[SCAN+rVV10] Ga2Al3PAs4(11-20) slab (space group No. 160), 6.0 Å thick film: ionization energy = 5.55 eV